At the DFT-PBEsol level, gold incorporated on the tin sublattice (AuSn) in Sr3Sn2O7 [Cmcm] (sublattice concentration 1/4) (remark: doubtful) shows a net magnetic moment of the simulation cell (spin only) of 0.250 μ_B and a largest on-site spin moment of 0.096 μ_B.
According to HISS, a (10-10)-oriented surface of Sc2Co3Ga [P6_3/mmc] (film 4.3 angstroms in thickness) has a DOS near E_F (about ±0.2 eV) of 0.313 states/eV per atom, a spin polarization near the Fermi level of -0.59 % and a largest on-site spin moment of 2.008 μ_B.